According to DFT-PBEsol, Zr3Ga2 (P4/mbm) has an enthalpy of formation of -0.58 eV atom⁻¹. According to TM, diniobium carbide (#164) (biaxially strained by +2.25% in the (10-10) plane) has an average DOS within approximately ±0.2 eV of the Fermi level of 0.407 states/eV per atom, an average band velocity magnitude at EF of 3.871 10⁵ m/s, a strain energy per atom of 14.24 meV per atom and a mean in-plane normal stress in the tension-positive convention of 7.651 GPa. At the DFT-r2SCAN level, Ga4 N1 P3 (#156) shows a lattice constant a of 3.696 Å, a c-axis length of 12.15 Å, a volumetric mass density of 4.457 g cm⁻³, a mean nearest-neighbour (NN) spacing of 2.204 Å, a minimum first-shell coordination distance d_min of N of 1.961 Å and a longest N–neighbour distance in the first coordination sphere of 2.197 Å. At the DFT-r2SCAN level, Co7Pt (Fm-3m) (+3% biaxial strain in the (001) plane, other dimensions held) shows an average DOS within approximately ±0.2 eV of the Fermi level of 0.798 states/eV per atom, a spin polarisation near the Fermi level of -69.42 %, a largest on-site spin moment of 2.036 μB and a mean in-plane normal stress in the tension-positive convention of 11.36 GPa.